Simulation summary

Compound	Space group	Method	net spin moment [μB/atom]
orthorhombic Ba$_{2}$Sb	Pnma	r2SCAN+rVV10	0.33